Calculated properties

According to PBEsol on HSE06 geometries, a chromium-for-titanium substitution in anatase TiO2 (charge 0, spin 1, about C2v symmetry, nucleus: Cr with 6 O at 1.77 to 2.06 Å, part of the defect and with the most spin) (remark: transition-metal guests' couplings missed their lab check; the orbital term is left out, and may be large) has an isotropic ⁵³Cr hyperfine coupling a of 26.9 MHz and an axial ⁵³Cr hyperfine coupling b (A∥ = a + 2b) of -12.0 MHz.
At the DD-PBE0 on HSE06 geometries level, Cr on Ga's site in zinc-blende GaP in F-43m (charge -2, spin 5/2, about Td symmetry, nucleus: Cr with 4 P at 2.40 Å, part of the defect and with the most spin) (remark: transition-metal guests' couplings missed their lab check; the orbital term is left out, and may be large) shows an isotropic ⁵³Cr hyperfine coupling a of 13.2 MHz and an axial ⁵³Cr hyperfine coupling b (A∥ = a + 2b) of 0.00 MHz.
According to r2SCAN on HSE06 geometries, a chromium-for-zirconium substitution in m-ZrO2 (charge -2, spin 2, about C1 symmetry, nucleus: Cr with 4 O at 1.98 to 2.12 Å, part of the defect and with the most spin) (remark: transition-metal guests' couplings missed their lab check; the orbital term is left out, and may be large; in a test radical the isotropic part was over 25% off the all-electron value) has an isotropic ⁵³Cr hyperfine coupling a of 8.88 MHz and an axial ⁵³Cr hyperfine coupling b (A∥ = a + 2b) of -4.80 MHz.
At the HSE06 level, Cr on Si's site in Si2N2O in Cmc21 (charge -1, spin 3/2, about C1 symmetry, nucleus: Cr with 1 O at 1.84 Å and 3 N at 1.91 to 1.92 Å, part of the defect and with the most spin) (remark: transition-metal guests' couplings missed their lab check; the orbital term is left out, and may be large) shows an isotropic ⁵³Cr hyperfine coupling a of 24.3 MHz and an axial ⁵³Cr hyperfine coupling b (A∥ = a + 2b) of -3.55 MHz.